Simulation summary

## Al (111) [Fm3̄m]/MoS₂ (0001) [R3m] stack
r2SCAN+rVV10 with HSE06 band edges results
remark: this method failed a lab check: a barrier's change between two metals on one substrate
Schottky barrier height for electrons: 0.439 eV
Schottky barrier height for holes: 0.972 eV
measured: Al on MoS2: Schottky barrier for electrons = 50 meV, or 0.05 eV (monolayer, approximate, transistor contact)

## Ti₃AlC₂ (0001) [P6₃/mmc]/GaN (101̄0) [P6₃mc]
r2SCAN+rVV10 results
shortest interatomic distance across the interface: 2.03 angstrom
interface dipole barrier: 0.661 eV

## Ti₄O₅ (100) [I4/m]/HfSiO₄ (100) [I4₁/amd]
r2SCAN+rVV10 results
remark: this method failed a lab check: work of separation
separation work: 1.22 J m⁻²

## Zn (0001) [P6₃/mmc]/FeB (001) [Pnma]
r2SCAN+rVV10 results
separation work: 2.31 J m⁻²
shortest interatomic distance across the interface: 2.22 angstrom
Φ(Zn) − Φ(FeB): -0.541 eV

## P4/mmm TiAl(001) on Fm-3m ZrN(100), fit 2
r2SCAN+rVV10 results
separation work: 3.30 J m⁻²
shortest interatomic distance across the interface: 2.11 angstrom
Φ(TiAl) − Φ(ZrN): 2.38 eV

## CaSb₂O₆ (112̄0) [P3̄1m]/Al₂O₃ (011̄2) [R3̄c]
r2SCAN+rVV10 results
separation work: 1.79 J m⁻²
shortest interatomic distance across the interface: 1.82 angstrom
interface dipole barrier: -0.121 eV

## GeO₂ (101̄0) [P3₁21]/LaBO₃ (011) [Pnma] interface
r2SCAN+rVV10 with HSE06 band edges results
Ev(GeO₂) - Ev(LaBO₃): -1.77 eV
Ec(GeO₂) - Ec(LaBO₃): -3.08 eV

## Pr₂BiO₂ in I4/mmm, No. 139
r2SCAN results
remark: 4f moments left out
magnetic moment: 0.00 μ_B/atom

## Ag (111) [Fm3̄m]/CdSe (0001)A [P6₃mc] stack
r2SCAN+rVV10 with HSE06 band edges results
remark: this method failed a lab check: a barrier's change between two metals on one substrate
Schottky barrier height for electrons: 0.126 eV
Schottky barrier height for holes: 1.33 eV
measured: Ag on CdSe: Schottky barrier for electrons = 0.43 eV (300 K, n-type)

## Ag (110) [Fm3̄m]/Sc₂Te₃ (001) [Fddd]
r2SCAN+rVV10 results
shortest interatomic distance across the interface: 3.05 angstrom
interface dipole barrier: -0.349 eV

## Ru(0001) on HfC(001) (rock salt structure)
r2SCAN+rVV10 results
ideal work of separation (W_sep): 3.48 J m⁻²
adhesion work (no more than twice the surface energy of the metal): 3.48 J m⁻²
equilibrium contact angle: 85.8 °
metal–substrate distance: 2.10 angstrom

## AlAsO₄ (0001) [P3₁21]/Si (111) [Fd3̄m] interface
r2SCAN+rVV10 with HSE06 band edges results
Ev(AlAsO₄) - Ev(Si): -5.08 eV
Ec(AlAsO₄) - Ec(Si): 0.0325 eV

## P63/mmc Ti2AlN(0001) on Fd-3m Ge(111)
r2SCAN+rVV10 results
remark: this method failed a lab check: work of separation
separation work: 3.29 J m⁻²

## YSb (100) [Fm3̄m]/GeTe (100) [Fm3̄m]
r2SCAN+rVV10 results
remark: this method failed a lab check: work of separation
separation work: 0.969 J m⁻²

## β-Al0.25Ga1.75O3/β-AlGaO3 on β-Ga2O3(001)
a dielectric-dependent hybrid+SOC results
Ec(β-AlGaO₃) - Ec(β-Al₀.₂₅Ga₁.₇₅O₃): 0.720 eV
calculated bandgap of β-Al₀.₂₅Ga₁.₇₅O₃: 5.23 eV
calculated bandgap of β-AlGaO₃: 6.04 eV

## Pd (111) [Fm3̄m]/Ta₂N (112̄1̄) [P3̄1m]
r2SCAN+rVV10 results
separation work: 4.57 J m⁻²
shortest interatomic distance across the interface: 2.45 angstrom
Φ(Pd) − Φ(Ta₂N): 1.04 eV